{"formula": "(1-12) ordered Mg0.0625Hg0.4375Zn0.5S surface", "sg": "P1", "xc": "r²SCAN", "surface energy [J/m²]": 0.44}
{"formula": "Sr2SiSe4", "sg": "Ama2", "case": "(110) surface", "xc": "r2SCAN+rVV10", "surface energy [J/m²]": 0.48}